{"compound": "CF3COOH on the (101) face of low-cristobalite SiO2 bearing 4.9 single silanol groups per nm²", "system": "coverage 0.61 per nm², intact", "method": "ωB97M-V//r2SCAN+rVV10", "remark": "the same calculation in r2SCAN+rVV10 missed its lab check", "E_ad (negative values indicate attraction to the surface) [eV]": -0.85}
{"compound": "SiH2Cl2 adsorbed on Si-terminated ZrSi2(021) (axes c < a < b)", "method": "RPBE//rev-vdW-DF2", "remark": "the same calculation in rev-vdW-DF2 missed its lab check", "adsorption energy, with more negative values meaning stronger binding [eV]": 0.20, "ΔE_form with HCl, SiH4 and H2 gases as the energy reference [eV]": -1.22}
{"compound": "SiH2Br2 on Si-terminated tetragonal WSi2(112)", "method": "optB88-vdW//rev-vdW-DF2", "remark": "the same calculation in rev-vdW-DF2 missed its lab check", "adsorption energy, with more negative values meaning stronger binding [eV]": -0.54, "ΔE_form with HBr, SiH4 and H2 gases as the energy reference [eV]": -2.11}
{"compound": "AlMe2Cl adsorbed on aminated monoclinic HfO2(001), with 3.8 bridging NH2 and 3.8 bridging OH per nm²", "system": "coverage 0.95 per nm², intact", "method": "RPBE-D3//r2SCAN+rVV10", "remark": "not checked against measurements; counts from the monomer, though the vapour can be largely dimers; the surface is metastable, as it has a lower form", "E_ad (negative values indicate attraction to the surface) [eV]": -1.69}
{"compound": "ZrCl4 adsorbed at the bare (100) facet of TiN", "system": "coverage 0.86 per nm², intact", "method": "RPA@PBEsol//r2SCAN+rVV10", "remark": "not checked against measurements", "E_ad (negative values indicate attraction to the surface) [eV]": -3.52}
{"compound": "ZnMe2 adsorbed on bare CoSi2(111), ending in a Si-Co-Si trilayer", "system": "coverage 0.91 per nm², intact", "method": "vdW-DF2", "remark": "not checked against measurements; at best metastable, as a reacted form is lower in r2SCAN+rVV10", "E_ad (negative values indicate attraction to the surface) [eV]": -0.34}
{"compound": "H2O2 adsorbed on hydroxylated bixbyite Y2O3(111), with 3.1 bridging OH per nm²", "system": "coverage 0.52 per nm², intact", "method": "RPBE-D3//r2SCAN+rVV10", "remark": "not checked against measurements; at best metastable, as a reacted form is lower in r2SCAN+rVV10; a bond of the surface opens", "E_ad (negative values indicate attraction to the surface) [eV]": -1.25}
{"compound": "HF on the 0.25 ML hcp-O (2×2) precovered Ru(0001) surface", "system": "coverage 0.99 per nm², intact", "method": "rev-vdW-DF2", "remark": "not checked against measurements", "E_ad (negative values indicate attraction to the surface) [eV]": -0.39}
{"compound": "pyridine adsorbed on fluorinated α-Al2O3(0001), with 15.3 bridging F per nm²", "system": "coverage 0.73 per nm², intact", "method": "RPBE-D3//r2SCAN+rVV10", "remark": "not checked against measurements", "E_ad (negative values indicate attraction to the surface) [eV]": -0.36}
{"compound": "SiCl4* on Co(0001)", "method": "optB88-vdW//rev-vdW-DF2", "remark": "the same calculation in rev-vdW-DF2 missed its lab check", "adsorption energy, with more negative values meaning stronger binding [eV]": -0.55, "ΔE_form with HCl, SiH4 and H2 gases as the energy reference [eV]": -3.81}
{"compound": "Ti(CH3CH(CH3)O)4 adsorbed on Al-terminated γ-TiAl(110)", "method": "rev-vdW-DF2", "remark": "this method missed its lab check", "adsorption energy, with more negative values meaning stronger binding [eV]": -3.28, "formation energy w.r.t. Ti(s) + CH4(g) + H2O(g) + H2(g) [eV]": 0.96}
{"compound": "N2O adsorbed on amorphous InGaZnO4 with 6.9 OH per nm²", "system": "coverage 0.86 per nm², intact", "method": "HSE06-D3//r2SCAN+rVV10", "remark": "not checked against measurements; one small patch, and a learned potential made the glass; the surface is metastable, as it has a lower form", "E_ad (negative values indicate attraction to the surface) [eV]": -0.37}
{"compound": "In(acac)3 adsorbed on bare bixbyite In2O3(111)", "system": "coverage 0.56 per nm², intact", "method": "rev-vdW-DF2//r2SCAN+rVV10", "remark": "not checked against measurements; partly dissociated, with a bond stretched by over 18%", "E_ad (negative values indicate attraction to the surface) [eV]": -2.54}
{"compound": "MoO2Cl2/anatase TiO2(101) adsorption system with a bare substrate", "system": "coverage 0.86 per nm², intact", "method": "ωB97M-V//r2SCAN+rVV10", "remark": "not checked against measurements; partly dissociated, with a bond stretched by over 18%", "E_ad (negative values indicate attraction to the surface) [eV]": -1.61}
{"compound": "Hacac adsorbed on Mo(321)", "system": "Hacac: acetylacetone (enol)", "method": "optB88-vdW//rev-vdW-DF2", "remark": "the same calculation in rev-vdW-DF2 missed its lab check", "adsorption energy, with more negative values meaning stronger binding [eV]": -2.92, "ΔE_form with CH4, H2O and H2 gases as the energy reference [eV]": 2.31}
{"compound": "thiophene adsorbed on a free monolayer of MoS2", "system": "coverage 0.72 per nm², intact", "method": "r2SCAN+rVV10", "remark": "not checked against measurements", "E_ad (negative values indicate attraction to the surface) [eV]": -0.46}